Calculated properties

Li$_{2}$FeAgAs$_{2}$ [P-4m2] was studied in HSE06, where its calculated E$_{g}$ (direct) equals 0.96 eV.